* Cs5AuP2 [R-3m]: r2SCAN+rVV10 bulk modulus 21 GPa
* EuPtSi [#62]: r2SCAN bulk modulus 106 GPa
* LaEuON [#123]: r2SCAN bulk modulus 118 GPa
* Gd2S3 [Pnma]: r2SCAN+rVV10 bulk modulus 85 GPa
* LaMgPd [#189]: r2SCAN bulk modulus 63 GPa
* omega-Hf: r2SCAN bulk modulus 112 GPa; vs experiment: Hf (phase not stated): bulk modulus 109 GPa (298 K, isothermal)
* ordered W0.5Mo0.5NiIr [#51]: r2SCAN bulk modulus 311 GPa
* VMnCo2 [Fm-3m]: r2SCAN bulk modulus 189 GPa
* gamma-MoC [#187]: r2SCAN bulk modulus 364 GPa
* Ta3B8 [Fmmm]: r2SCAN bulk modulus 278 GPa
* Ta5NbCN2 [Cm]: r2SCAN bulk modulus 290 GPa
* Ni5PtZn2 [#115]: r2SCAN bulk modulus 196 GPa